## Rh2ZnIn (#123), +2% biaxial strain in the (110) plane
HSE results
volume: 15.2 Å³/atom

## SrLuAgSe3 (#63)
r²SCAN results
volume: 25.1 Å³/atom

## Rb2NbSeBr5 (#107)
r2SCAN+D3(BJ)-ATM results
volume: 32.2 Å³/atom

## IF (#63)
r2SCAN+D3(BJ) results
volume: 28.9 Å³/atom

## Ga3Al3P2Sb4 (#156)
DFT-LDA results
volume: 25.2 Å³/atom

## YCuOSe (#129), at 7.5 GPa
r2SCAN+rVV10 results
volume: 15.0 Å³/atom

## BaMg2AgZn (#107)
SevenNet-l3i5 (machine-learned potential) results
volume: 26.6 Å³/atom

## ordered Rb2Te0.5Se0.5 (#123)
r2SCAN+rVV10 results
volume: 46.6 Å³/atom